{"formula": "Rb2AgZrOF5", "sg": "I4mm", "case": "on the lattice of Rb2NaZrOF5", "xc": "r2SCAN+D3(BJ)-ATM", "remark": "without LO-TO splitting", "highest-frequency Γ mode without LO–TO splitting [cm-1]": 798}
{"formula": "trigonal tin ditelluride", "sg": "P3̄m1", "xc": "LDA", "D(E) averaged from about 0.2 eV below to about 0.2 eV above EF [states/eV per atom]": 0.536}
{"formula": "tetragonal Au1 Pd2 Sc3", "sg": "P4/mmm", "xc": "HSE06", "D(E) averaged from about 0.2 eV below to about 0.2 eV above EF [states/eV per atom]": 0.503}
{"formula": "monoclinic Al3 As1 In4 P6", "sg": "Cm", "case": "same cell size and shape as In₄Al₃P₆Sb", "xc": "PBEsol", "remark": "doubtful", "static relative permittivity": 13.1}
{"formula": "rhombohedral Ba1 Pd1 Sn2", "sg": "R3̄m", "xc": "HSE06", "remark": "without LO-TO splitting", "highest-frequency Γ mode without LO–TO splitting [cm-1]": 156}
{"formula": "tetragonal Bi4 Ge2 Hg1 Zn1", "sg": "I4̄", "xc": "HSE06", "ΔHf [eV/atom]": 0.14}
{"formula": "rhombohedral Sn3 Te8 Zr1", "sg": "R3̄m", "xc": "HSE06+D3(BJ)", "volume [Å³ per atom]": 29.7}
{"formula": "cubic Ag1 Ca1 Eu1 Mg1", "sg": "F4̄3m", "xc": "PET-OMat-S (machine-learned potential)", "remark": "not the ground state", "speed of sound (longitudinal, polycrystalline) [km s⁻¹]": 3.164, "transverse elastic wave velocity in the polycrystal [km s⁻¹]": 1.712, "Debye temperature (elastic) [K]": 185.4}
{"formula": "hexagonal Li1 O2 V1", "sg": "P6₃/mmc", "case": "same cell size and shape as LiNbO₂", "xc": "r²SCAN", "mean NN distance [Å]": 2.095, "⟨d⟩ from the V site to its 6 NNs [Å]": 2.067}
{"formula": "Mg3Cd3HfO8", "sg": "C2/m", "xc": "r2SCAN+D3(BJ)", "remark": "doubtful: it includes the strain energy of another functional's geometry", "mixing enthalpy with respect to Fm3̄m Mg₆HfO₈ and Fm3̄m Cd₆HfO₈ [meV/atom]": 74.01}
{"formula": "trigonal Al1 Ge2 La1", "sg": "P3̄m1", "xc": "HSE06", "calculated energy band gap [eV]": 0.00}
{"formula": "K2CdGeSe4", "sg": "I-42m", "xc": "r2SCAN+D3(BJ)", "me* [m₀]": 0.46}